Calculated properties

- orthorhombic RuCoNi2Al4 (space group Pmmm): r²SCAN DOS near EF (about ±0.2 eV) 0.287 states/eV per atom, spin polarization ratio near the Fermi energy 16.41 %, maximum site-projected spin moment 0.611 Bohr magnetons